Simulation summary

| compound | symmetry | theory | result |
|---|---|---|---|
| Y4Mg7Ge6 | C2/m | r2SCAN meta-GGA | resistivity–mean free path product along the worst axis 73.7 ×10⁻¹⁶ Ω m²; current spin polarisation P 4 % |
| Ba$_{2}$MgPd$_{3}$Sn$_{4}$ | P$\bar{4}$m2, #115 | r2SCAN meta-GGA | resistivity–mean free path product along the worst axis 32.6 ×10⁻¹⁶ Ω m² |